DFT results

r²SCAN with a full core hole run on amorphous In2O3, O atom (of a hydroxyl; neighbours In at 2.22 Å (which has 6 O), In at 2.25 Å (6 O), In at 2.27 Å (6 O); H at 0.985 Å; 0.98 Å from the defect) at interstitial H (charge +1; as a hydroxyl; nearest metals In at 2.4 Å, In at 2.7 Å, In at 2.8 Å, In at 2.9 Å and In at 3.7 Å), 1 eV broadening, energies calibrated against the measured ZnO peak (remark: not checked against measurements; a learned potential made the glass) finished: peak cross-section of the O K-edge absorption (1st of 2 peaks) = 1.04 Mb, peak cross-section of the O K-edge absorption (2nd of 2 peaks) = 0.87 Mb
HSE06 run on 4H-SiC, C–Mg defect pair (C_i–Mg_Si), 4H polytype, charge -1, spin 1/2, on the quasi-cubic site of Si, about Cs symmetry, nucleus: Si with 5 C at 1.85 to 1.95 Å, 1.95 Å from the atom with the most spin finished: net spin on the atom (in its Voronoi cell) = 0.051 electrons, net s spin on the atom (in its PAW sphere) = -0.004 electrons, net p spin on the atom (in its PAW sphere) = -0.006 electrons, net d spin on the atom (in its PAW sphere) = 0.035 electrons
r²SCAN ΔSCF on r²SCAN+rVV10 geometries run on clean m-ZrO2(-111), surface Zr atom (bonded to 5 O, and to Cl of the adsorbate; 0.8 Å below the adsorbate-free surface's top heavy atom) beside the adsorbed product of the step TiCl3* → TiCl2* + Cl* (earlier: TiCl4 dissociates at its bond to Cl), surface concentration Γ = 0.75 nm⁻² (remark: its lab check passed, but had no case like this; the product may have lower forms; less sure for a transition metal in a compound) finished: core-level Zr 3d5/2 binding-energy shift (relative to the substrate's own line) = 0.04 eV, initial-state part of the Zr 3d5/2 shift (relative to the substrate's own line) = -0.11 eV, final-state (screening) part of the Zr 3d5/2 shift (relative to the substrate's own line) = 0.15 eV
HSE06 run on alpha-GaN, Be–Mg defect pair (Be_i–Mg_Ga), lowest formation energy configuration for each q (remark: not checked against measurements) finished: lowest principal value of the elastic dipole (positive if it expands the crystal) (charge +1, Fermi level at the valence band top) = 6.6 eV, middle principal value of the elastic dipole (positive if it expands the crystal) (charge +1, Fermi level at the valence band top) = 9.4 eV, highest principal value of the elastic dipole (positive if it expands the crystal) (charge +1, Fermi level at the valence band top) = 11.9 eV
HSE06//r²SCAN+rVV10 run on reconstructed clean β-Si3N4(0001) surface after adsorption of 18.7 H/nm², removal of one surface atom as NH3(g), surface unit cell of 1.50 nm² (remark: not checked against measurements; a rebuilt layer, which a real surface needn't reach; an upper bound) finished: removal energy (at the easiest site found, with any ligands taken from the surface) = 1.43 eV
TASK on r²SCAN geometries run on InAlP2 (space group P-4m2) in which Ge replaces 3.12% of the Al atoms (3.4×10²⁰ cm⁻³), neutral dopants arranged periodically in an ordered alloy, fixed undoped r2SCAN cell, without spin-orbit interaction (remark: not checked against measurements) finished: share of the conduction band edge on Ge = 1.6 %, spin splitting of the conduction band edge (minority minus majority) = 0.015 eV
r²SCAN+rVV10 run on a-GeSe2, reaction Ge-Se + H2S → Ge-SH + H-Se of one molecule with one Ge-Se bond, one representative site, d(Ge–Se) = 2.39 Å, ∠Ge–Se–Ge = 80°, attacked Ge bound to 4 Se, leaving Se to 2 Ge (remark: barely checked against measurements; a learned potential made the glass; probably about 0.2 eV too low, to judge by coupled cluster on molecules) finished: transition-state energy (relative to the free gas and the empty glass) = 1.17 eV, activation barrier (from the molecule's lowest state beside the bond) = 0.78 eV
r2SCAN run on C-type Y2O3, Sn-for-Y substitution (Sn_Y), Y site with O coordination number 6 and average bond distance 2.28 Å, supercell moment 0 μB for charge +1, 1 μB for charge 0 (remark: one charge is never the lowest (negative U); such energies were too low in their lab check) finished: vertical photoionization energy (electron release from charge 0) = 2.37 eV
r²SCAN on HSE06 geometries run on rutile TiO2 (P42/mnm), Pd on Ti's site, charge +2, spin 1, about Cs symmetry, nucleus: O with 1 Pd at 1.94 Å and 2 Ti at 2.14 to 2.18 Å, with the most spin, mean of 2 alike (remark: a lower, rearranged state exists; in a test radical the isotropic part was over 25% off the all-electron value) finished: isotropic ¹⁷O hyperfine coupling a = -40.1 MHz, axial ¹⁷O hyperfine coupling b (A∥ = a + 2b) = -49.6 MHz
HISS run on F_i defect in amorphous In-Ga oxide, cation ratio In:Ga = 2:1, site where it relaxes to a fluoride ion in the -1 charge state, F coordinated to Ga (1.98 Å) and In (2.26 Å), Fermi level at the CBM, relative to ½F2 (remark: a learned potential made the glass; not checked against measurements; one site in one model) finished: formation energy (charge -1) = -3.52 eV
LAK on r²SCAN geometries run on InGaZnO4 (amorphous, quench rate = 3 K/ps), Zn atom (bonded to 4 O; to 5 O without the defect; 2.31 Å from the defect) at an O vacancy with one H 2.2 Å away (charge -1; as H on metal; the missing O was bonded to 1 In, 1 Ga and 2 Zn; the metals nearest to the vacant site are Ga at 1.7 Å, Zn at 1.8 Å, Zn at 2.3 Å, In at 2.4 Å and Zn at 2.9 Å) (remark: such values missed their lab check; a learned potential made the glass; metals trap two of the electrons, and in HSE06 such forms are almost never as stable as charge +1) finished: quadrupole coupling C_Q of ⁶⁷Zn = 22.5 MHz
r²SCAN+rVV10 run on polar orthorhombic (Pca21) HfO2 with Sc on 6.25% of the cation sites and compensating vacancies on 1.56% of the O sites, clamped to the polar phase's (001) plane at +3% biaxial strain, in its own lowest orientation, one quasi-random Hf30Sc2O63 cell (remark: not checked against measurements) finished: energy relative to the polar Pca21 film = -26.9 meV per formula unit
HSE06 at r²SCAN's lattice run on zinc-blende InP, P–O defect pair (P_In–O_P), q = +3, C3v finished: bond length P-O (at the defect, 64-site cell, one k-point) = 1.504 Å
rev-vdW-DF2 run on reaction MoO2(acac)2* → MoO2(CH3C(O)CC(CH3)O)(acac)* + H* on Mo(110) precovered with 4.6 O per nm², 1.75 nm² cell, acac: acetylacetonate (remark: this method missed its lab check on clean surfaces' barriers) finished: activation barrier from the adsorbed reactant = 0.64 eV, energy of the transition state relative to the gas-phase reactant = -4.87 eV, energy of the transition state less that on the clean surface, both relative to the gas = 0.53 eV
RPBE + harmonic transition-state theory on rescaled r²SCAN geometries and vibrations run on Ti3SiC2 (P63/mmc), O migration by the interstitial mechanism, at rest O takes a site of C and pushes that atom out, in the fastest direction, within the (001) plane, under 1 bar of O2, as if the solution stayed dilute and no compound formed (remark: not checked against measurements; the lowest interstitial has a host atom off its site, which may take a high barrier to reach; reaching this path from the most stable site may cost more; beyond the dilute limit, so only a formal value) finished: log10 of the permeability in atoms/(m s) (100 °C) = 31.4, log10 of the permeability in atoms/(m s) (400 °C) = 25.4, log10 of the permeability in atoms/(m s) (800 °C) = 22.6
HSE06 on r²SCAN geometries run on amorphous oxide of Ga and Zn in the atomic ratio 1:2, Zn atom (bonded to 3 O and 1 H; to 4 O without the defect; 1.69 Å from the defect) at an O vacancy with one H 3.9 Å away (charge -1; as H on metal; the missing O was bonded to 4 Zn; the metals nearest to the vacant site are Zn at 1.6 Å, Zn at 1.8 Å, Zn at 1.9 Å, Zn at 2.1 Å and Zn at 2.9 Å) (remark: such values missed their lab check; a learned potential made the glass; it may ionize in a larger cell; metals trap two of the electrons, and in HSE06 such forms are almost never as stable as charge +1) finished: quadrupole coupling C_Q of ⁶⁷Zn = 20.1 MHz
r²SCAN+rVV10 run on parallel-plate capacitor of wurtzite-type Al0.67Sc0.33N(0001) with both Mo(110) plates grounded, 8 cation planes thick, ordered alloy with zigzag chains of the rarer cation, bcc Mo strained to fit the film, abrupt single-domain model, with 1/3 N removed and 1/3 O added for each outermost cation at its top interface, polarized away from the top interface, at the interface that the polarization points toward (remark: not checked against measurements) finished: areal density of contacts from the film's Al to the electrode's Mo = 19.3 per nm², shortest length of contacts from the film's Al to the electrode's Mo = 2.75 Å, mean length of contacts from the film's Al to the electrode's Mo = 2.99 Å, areal density of contacts from the film's Sc to the electrode's Mo = 15.7 per nm², shortest length of contacts from the film's Sc to the electrode's Mo = 2.76 Å, mean length of contacts from the film's Sc to the electrode's Mo = 3.43 Å
r²SCAN+rVV10 run on AlN in the NaCl (B1) structure containing 12.5% beryllium and 12.5% hafnium on the metal sites, zero pressure, one Al36Be6Hf6N48 SQS finished: mean Bader charge of Al = 2.54 e, mean Bader charge of Hf = 2.41 e, mean Bader charge of Be = 1.74 e, mean Bader charge of N = -2.42 e
r²SCAN+rVV10 run on SiO2(101) (α-cristobalite, 4.9 single silanols/nm²), reaction O-W(NtBu)2(NMe2)* + N2H4 → O-W(NtBu)2(NHNH2)* + HNMe2 (co-reactant's ligand exchange; following O-H* + W(NtBu)2(NMe2)2 → O-W(NtBu)2(NMe2)* + HNMe2; the grafted W is bonded to one O of the surface), 1.63 nm² surface cell (remark: this method missed its lab check on barriers; a higher saddle may lie on the way; a lower path may exist) finished: activation barrier (from the adsorbed state) = 1.15 eV, transition-state energy (relative to the separated reactants) = 0.31 eV, reverse barrier (from the adsorbed products) = 0.93 eV
r2SCAN run on interfacial Cl at coincident W(001)/TiN(001), energetically preferred site, 0.80 nm² of interface per solute atom, 8:9 surface cells matched at 45°, mismatch strain of -0.2% and -0.2% taken up by TiN (remark: an idealized interface, with no sites tried inside the TiN) finished: shortest Cl-Ti distance from the solute = 2.37 Å, shortest Cl-W distance from the solute = 2.40 Å, shortest Cl-N distance from the solute = 2.81 Å, Bader charge of the Cl solute = -0.77 e, Voronoi volume of the Cl solute = 16.1 Å³
optB88-vdW//rev-vdW-DF2 run on the reaction Ni(CH2CHCH2)(Cp)* → Ni(CH2CHCH2)* + (Cp)* on Si-terminated NiSi2(111) precovered with 5.2 CH3 per nm², 1.15 nm² cell (remark: the same calculation in rev-vdW-DF2 missed its lab check on clean surfaces' barriers; DFT didn't follow the whole path) finished: activation barrier from the adsorbed reactant = 0.67 eV, energy of the transition state relative to the gas-phase reactant = -0.23 eV
HSE06 run on Ga dangling bond (backed by three N) after O addition, near the Al2SiO5/GaN(0001) interface, in the GaN, 0.8 Å away from interface 1 with Al2SiO5, gallium face (0001) (remark: one site in one model; the site was built around H, so may be tight; a lower structure may be missing; the passivant also bonds to other atoms; includes a wider rearrangement of the stack; not checked against measurements) finished: passivation reaction energy (negative if exothermic) exchanging atoms with O2 molecules (Fermi level at mid-gap of GaN) = -1.70 eV, passivation reaction energy (negative if exothermic) from H2O, releasing H2 (Fermi level at mid-gap of GaN) = 0.92 eV
r²SCAN+rVV10 run on polar orthorhombic (Pca21) HfO2 with La on 12.5% of the cation sites and compensating vacancies on 3.12% of the O sites, (001) film at +2% biaxial strain, one quasi-random Hf28La4O62 cell, lowest unconstrained path found for polarization reversal in 32 formula units (remark: the polar phase is strongly distorted) finished: volume per cation site (at the transition state) = 35.62 Å³, computed band gap (at the transition state) = 4.1 eV
r²SCAN on HSE06 geometries run on m-HfO2, Ta–Mg defect pair (Ta_Hf–Mg_Hf), charge 0, spin 1/2, about C1 symmetry, nucleus: O with 3 Hf at 2.04 to 2.18 Å, 2.73 Å from the atom with the most spin (remark: this charge is never the stable one; in a test radical the isotropic part was over 25% off the all-electron value) finished: isotropic ¹⁷O hyperfine coupling a = -12.4 MHz, axial ¹⁷O hyperfine coupling b (A∥ = a + 2b) = -10.0 MHz